DFT results

Within r²SCAN, LaMoO4 in C2/c is found to have a net magnetization of 0.17 μB per atom.
Within GGA-PBEsol, MnPt4 in I4/m is found to have a net magnetization of 0.81 μB per atom.
Ni5Al in Cmmm was studied in GGA-PBEsol, where its net magnetization equals 0.21 μB per atom.
Within HSE, Heusler MnPd2In (under 2.5 GPa pressure) is found to have a net magnetization of 1.16 μB per atom.
Within GGA-PBEsol, LiLu2RuO6 in P21/c (-2.4% uniaxial strain along [010]) is found to have a net magnetization of 0.30 μB per atom.
Mn3Ni2 in P4/mmm was studied in r²SCAN, where its net magnetization equals 2.64 μB per atom.
MgNiO2 in Pmmm was studied in DD-r²SCANH, where its net magnetization equals 0.00 μB per atom.
wolframite-type NiMoO4 (biaxial ε_∥ = -1%, (010) plane) was studied in GGA-PBEsol (remark: not the ground state), where its net magnetization equals 0.33 μB per atom.
Within r²SCAN+SOC, Ca2LaFeO6 in Fm-3m (remark: not the ground state) is found to have a net magnetization of 0.30 μB per atom.
Within HSE, CoPd7 in I4/mmm is found to have a net magnetization of 0.61 μB per atom.
Ni5Ge in Cmmm was studied in PBEsol+SOC, where its net magnetization equals 0.10 μB per atom.
LiFeBr4 in Cmmm was studied in PBE0, where its net magnetization equals 0.00 μB per atom.
Ru3Si in Fm-3m was studied in r²SCAN+SOC, where its net magnetization equals 0.76 μB per atom.
Ba3Ti2S6 in I4/mmm (biaxial ε_∥ = -0.5%, (001) plane) was studied in rev-vdW-DF2, where its net magnetization equals 0.03 μB per atom.
Within rVV10, TiVS2Se2 in P-3m1 is found to have a net magnetization of 0.13 μB per atom.
Within LDA, PVO4 in I41/amd is found to have a net magnetization of 0.33 μB per atom.